Computed values

W2TiMoS8 [#156]
functional: r2SCAN+D3(BJ)
a-axis lattice constant: 3.202 Å
unit-cell parameter c: 24.58 Å